- IrAl6Si2 [P-62m]: DFT (r2SCAN) formation energy -0.27 eV/atom